We ran r2SCAN meta-GGA on LaPtSn [P-6m2] (-2.4% biaxial strain in the (11-20) plane) and found that its lowest zone-centre optic mode frequency (negative when imaginary) is 81.44 cm^-1. When V6InSb [Pm-3] is calculated with DFT (PBEsol), the lowest zone-centre optic mode frequency (negative when imaginary) is 95.48 cm^-1. When In3Al2P2Bi3 [R3m] is calculated with r2SCAN meta-GGA, the lowest zone-centre optic mode frequency (negative when imaginary) is 20.69 cm^-1. When MgRh5 [R32] (biaxially strained by -1.2% in the (0001) plane) is calculated with r2SCAN meta-GGA, the lowest zone-centre optic mode frequency (negative when imaginary) is 108.5 cm^-1. When Cd3ZnS2Te2 [R3m] is calculated with r2SCAN meta-GGA, the lowest zone-centre optic mode frequency (negative when imaginary) is 24.24 cm^-1. When BaAg2GaGe [I4mm] is calculated with MACE-MPA-0 (machine-learned potential), the lowest zone-centre optic mode frequency (negative when imaginary) is 46.53 cm^-1. We ran r²SCAN+D3(BJ) on alpha-WCl6 (external pressure of 8 GPa) and found that its lowest zone-centre optic mode frequency (negative when imaginary) is 122.4 cm^-1. We ran r²SCAN+D3(BJ) on As4Se3 [R-3m] and found that its lowest zone-centre optic mode frequency (negative when imaginary) is 13.87 cm^-1. We ran r2SCAN meta-GGA on Pb4SnSTe4 [R-3m] (biaxially strained by +2% in the (10-10) plane) and found that its lowest zone-centre optic mode frequency (negative when imaginary) is -46.49 cm^-1. We ran SevenNet-0 (machine-learned potential) on ordered Ta0.5Nb0.5W0.5Mo0.5 [P4mm] and found that its lowest zone-centre optic mode frequency (negative when imaginary) is 83.90 cm^-1. When MgHfIrAl [F-43m] is calculated with PBEsol+D3(BJ)-ATM, the lowest zone-centre optic mode frequency (negative when imaginary) is 148.8 cm^-1, the one-third of the trace of the high-frequency dielectric tensor is 17.83, the directionally averaged long-wavelength refractive index is 4.223 and the Δn (n_e − n_o) is 0.000. When PdCoO2 delafossite (biaxially strained by -0.8% in the (10-10) plane) is calculated with DFT (PBEsol), the lowest zone-centre optic mode frequency (negative when imaginary) is 162.3 cm^-1.